[HSE] regular As-As bond near the Al2O3/As-terminated In0.5Ga0.5As(001) interface, 1.2 Å into the In0.5Ga0.5As from interface 2, the lower As-terminated (001) face of In0.5Ga0.5As against Al2O3, at a site bonded to 1 Al + 1 As + 1 Ga + 1 In (remark: one site in one model; shallow levels aren't counted; a lower state of another sort isn't counted): stable charge across the gap of In0.5Ga0.5As = 0.00 e